First-principles data

Si3Ge2Sn (I-4m2, no. 119), As_Sn, with 11.1% arsenic by HSE06 -> calculated max. energy gap near E_F 0.324 eV, calculated energy gap between occupied and unoccupied states 0.000 eV
HgAg2SiS2Se2 (C2, no. 5) by LDA -> calculated max. energy gap near E_F 0.208 eV, calculated energy gap between occupied and unoccupied states 0.208 eV
SnCs2Cl4Br2 (I4/mmm, no. 139), Cs_i[0], 36-atom supercell by HSE06 (remark: doubtful: the moment doesn't fit the electron count, so bands are partly filled on this k-mesh) -> calculated max. energy gap near E_F 2.811 eV, calculated energy gap between occupied and unoccupied states 0.000 eV, total spin moment m_s of the cell 0.750 Bohr magnetons, largest on-site spin moment 0.108 Bohr magnetons
In3Ga4AlSb8 (Cm) by M08-SO -> calculated max. energy gap near E_F 1.553 eV, calculated energy gap between occupied and unoccupied states 1.553 eV
ilmenite-type SnCdO3, C_O, 1 of 24 replaced by DD-RSH-CAM -> calculated max. energy gap near E_F 2.626 eV, calculated energy gap between occupied and unoccupied states 2.626 eV, total spin moment m_s of the cell 2 Bohr magnetons, largest on-site spin moment 1.134 Bohr magnetons; vs experiment: undoped SnCdO3 (ilmenite, R-3): band gap = 3.07 eV
In2Si2O7 (Fd-3m), Cu substituting for Si, 1 in 8 by OFR2 -> calculated max. energy gap near E_F 0.967 eV, calculated energy gap between occupied and unoccupied states 0.177 eV
Cu2ZnSiSe4 (Pmn21), Ga substituting for Cu, 1 in 8 by HISS -> calculated max. energy gap near E_F 1.972 eV, calculated energy gap between occupied and unoccupied states 1.972 eV; vs experiment: undoped Cu2ZnSiSe4 (wurtz-stannite, Pmn21): band gap = 2.2 eV (300 K, indirect)
La2ScAlO6 (P21/c), Sr substituting for Sc, 1 in 4 by HSE06 -> calculated max. energy gap near E_F 5.692 eV, calculated energy gap between occupied and unoccupied states 0.000 eV, total spin moment m_s of the cell 1 Bohr magnetons, largest on-site spin moment 0.147 Bohr magnetons